Simulation summary

| Crystal | System | Theory | Remark | Result |
|---|---|---|---|---|
| wurtzite-structure AlN with 16.7% of its cation sites occupied by B | (0001) film at +1% biaxial strain, one quasi-random Al40B8N48 cell | DFT (PBEsol) | the same calculation in HSE06 missed its lab check | theoretical band gap E_g (counting any defect levels) 4.06 eV |
| monoclinic (P21/c) HfO2 with W on 6.25% of the cation sites and compensating vacancies on 3.12% of the cation sites | stress-free, one quasi-random Hf29W2O64 cell | hybrid DFT (HSE06) | not checked against measurements | theoretical band gap E_g (counting any defect levels) 3.96 eV |
| wurtzite-structure Al0.75Sc0.25N with 4.17% of its cation sites occupied by B | stress-free, one quasi-random Al34Sc12B2N48 cell, uniform polarization reversal through the layered hexagonal structure | HSE06 on r2SCAN+rVV10 geometries | - | theoretical band gap E_g (at the transition state) 2.83 eV |
| anti-aligned SnS2 bilayer in the AbC AcB registry | at +2% biaxial strain, sites lettered from the bottom, anions in capitals | HSE06 on r2SCAN+rVV10 geometries | not checked against measurements | theoretical band gap E_g 2.35 eV |
| layered hexagonal phase of Al0.75Sc0.25N with a lanthanum cation fraction of 16.7%, constrained to stay flat | stress-free, one quasi-random Al28Sc12La8N48 cell | DFT (LDA) | the same calculation in HSE06 missed its lab check | theoretical band gap E_g (counting any defect levels) 1.32 eV |
| orthorhombic (oIII, Pca2_1) Hf0.5Zr0.5O2 with 1.56% of its oxygen sites left vacant without charge compensation | (001) film at -2% biaxial strain, one quasi-random Hf16Zr16O63 cell | DFT (r2SCAN) | not checked against measurements | theoretical band gap E_g (counting any defect levels) 1.82 eV |
| vacancy-compensated La-doped ZrO2 (monoclinic, P21/c) with 6.25% La on cation sites and 1.56% vacancies on O sites | clamped to the polar phase's (111) plane at -3% biaxial strain, in its own lowest orientation, one quasi-random Zr30La2O63 cell | HSE06 on r2SCAN+rVV10 geometries | not checked against measurements | theoretical band gap E_g (counting any defect levels) 4.89 eV |
| polar o-ZrO2 with 6.25% of the cations replaced by Sc and 1.56% of the O sites left vacant as compensation | (111) film at +1% biaxial strain, one quasi-random Zr30Sc2O63 cell, uniform polarization reversal with the polar and spacer layers swapping roles | HSE06 on r2SCAN+rVV10 geometries | - | theoretical band gap E_g (at the transition state) 5.35 eV |
| polar orthorhombic (Pca21) HfO2 with Lu on 6.25% of the cation sites and Nb on 6.25% of the cation sites | stress-free, one quasi-random Hf28Lu2Nb2O64 cell, lowest unconstrained path found for polarization reversal in 32 formula units | HSE06 on r2SCAN+rVV10 geometries | - | theoretical band gap E_g (at the transition state) 4.64 eV |
| polar o-HfO2 with 12.5% of the cations replaced by Sn | stress-free, one quasi-random Hf28Sn4O64 cell, uniform polarization reversal with the polar and spacer layers swapping roles | HSE06 on r2SCAN+rVV10 geometries | - | theoretical band gap E_g (at the transition state) 5.92 eV |
| Ruddlesden-Popper phase Sr3Ti2O7 | (001) film at +3% biaxial strain, space group Cmc21 | HSE06 on r2SCAN+rVV10 geometries | not checked against measurements | theoretical band gap E_g 3.75 eV |
| layered hexagonal phase of AlN with a scandium cation fraction of 33.3%, constrained to stay flat | clamped to the wurtzite phase's (0001) plane at -3% biaxial strain, one quasi-random Al32Sc16N48 cell | HSE06 on r2SCAN+rVV10 geometries | this method missed its lab check | theoretical band gap E_g (counting any defect levels) 2.62 eV |
| layered hexagonal (held flat) AlN with Gd on 8.33% of the cation sites | stress-free, one quasi-random Al44Gd4N48 cell | r2SCAN+rVV10 | the same calculation in HSE06 missed its lab check; 4f levels left out | theoretical band gap E_g (counting any defect levels) 3.09 eV |
| the 180° domain wall on (10-10) in wurtzite AlN | the zigzag inversion boundary IDB* | r2SCAN+rVV10 | not checked against measurements; small changes of the gap are unreliable | theoretical band gap E_g (of a single domain, on the supercell's k-mesh) 4.89 eV; theoretical band gap E_g (with the walls, on the supercell's k-mesh) 4.77 eV; VBM shift relative to a single domain 0.09 eV; conduction band edge relative to a single domain's -0.03 eV |
| HfO2 (Pca2₁) | clamped to the polar phase's (111) plane at -3% biaxial strain, in its own lowest orientation | DFT (r2SCAN) | not checked against measurements | theoretical band gap E_g 4.95 eV |
| ZrO2 in the tetragonal P42/nmc phase with 3.12% anion-site N substitution and compensating vacancies on 1.56% of the O sites | clamped to the polar phase's (001) plane at +2% biaxial strain, in its own lowest orientation, Zr32O61N2 cell | r2SCAN+rVV10 | not checked against measurements; the tetragonal cell is distorted, and is tetragonal only on average | theoretical band gap E_g (counting any defect levels) 3.72 eV |